Calculated properties

* Ag2CuPO4 (P1): r2SCAN+rVV10 largest longitudinal-mode acousto-optic figure of merit 27.22 10⁻¹⁵ s³/kg, largest Brillouin scattering figure of merit n⁷p²/ρv 1092.4 10⁻⁹ m² s/kg, dn_avg/dP 13.12 10⁻³ per GPa, stress-optical constant C_max 24.6 per TPa
* Cu2InAlSeS3 (P1): r2SCAN largest longitudinal-mode acousto-optic figure of merit 25.44 10⁻¹⁵ s³/kg, largest Brillouin scattering figure of merit n⁷p²/ρv 135.6 10⁻⁹ m² s/kg, dn_avg/dP -5.35 10⁻³ per GPa, stress-optical constant C_max 33.93 per TPa
* Cs2Te2S (Pnma): r2SCAN+rVV10 largest longitudinal-mode acousto-optic figure of merit 10151.6 10⁻¹⁵ s³/kg, largest Brillouin scattering figure of merit n⁷p²/ρv 7401.7 10⁻⁹ m² s/kg, dn_avg/dP 267.95 10⁻³ per GPa, stress-optical constant C_max 922.9 per TPa
* Cs2TlAs3P4 (Cmc21): r2SCAN+rVV10 largest longitudinal-mode acousto-optic figure of merit 1080.47 10⁻¹⁵ s³/kg, largest Brillouin scattering figure of merit n⁷p²/ρv 4095.4 10⁻⁹ m² s/kg, dn_avg/dP 116.64 10⁻³ per GPa, stress-optical constant C_max 236.5 per TPa